crystal	space group	system	theory	remark	result	experiment
InScSe₃	P6₃/mmc	-	PET-OMat-S (machine-learned potential)	-	formation energy from the elements -0.95 eV atom⁻¹	-
Ge₃H	-	2D sheet, outermost H replaced by Br	HSE06	-	calculated bandgap 0.60 eV	-
ordered Mg₀.₂₅Cd₀.₂₅Zn₀.₅O (11-20)	P3m1	thickness t = 8.3 Å	PBEsol	-	IP 5.63 eV	-
AlBAs2	P-4m2	-	r2SCAN	doubtful: the cell and its end members may not have kept one structure	alloy formation enthalpy from the F-43m parent compounds BAs and AlAs 233.5 meV atom⁻¹	-
ScAl₂GaO₆	R3	-	SevenNet-0+D3(BJ) (machine-learned potential)	-	formation energy from the elements -2.94 eV atom⁻¹	-
PtPdSi	Amm2	neutral Pd-on-Pt antisite (Pd_Pt) (4-fold site), calculated in a cell of 36 atoms	PBEsol	-	average outward movement of the atoms coordinating the defect site 0.006 Å; largest atomic shift in the host crystal 0.044 Å	-
ZrNi2	Fd-3m	neutral Ni-on-Zr antisite, 24-atom cell, Ni-rich	PBEsol	doubtful: it includes the strain energy of another functional's geometry	defect formation enthalpy ΔH_f -1.16 eV	-
Mg₂ZnO₃	Immm	In dopant on a Zn site (In_Zn), 1/5 substitution	PBE	-	lattice parameter a 3.069 Å; b lattice parameter 4.326 Å; unit-cell edge length c 9.225 Å; average nearest-neighbor distance at the 6-coordinate dopant site 2.240 Å; per-atom volume change ΔV/V_0 4.286 %	-
TiSnS4	Imma	-	PET-OMat-S+D3(BJ) (machine-learned potential)	-	min. optical phonon freq. at Γ (imag. as negative) -119.0 cm⁻¹	-
BaAl₄	I4/mmm	-	PBEsol	-	lattice parameter a 4.524 Å; unit-cell edge length c 11.26 Å	a = 4.54, c = 11.16 Å (body-centred tetragonal)
Na₂ThF₆ (10-10)	P-62m	thickness t = 10.4 Å	r²SCAN+D4	-	IP 8.35 eV	-
ordered Ga₀.₂Al₀.₈As	Cm	neutral vacant As site (Va_As) (site 2 of 5), pure-element reservoirs, 30-atom supercell	PBE+D3	doubtful: it includes the strain energy of another functional's geometry	defect formation enthalpy ΔH_f 3.97 eV	-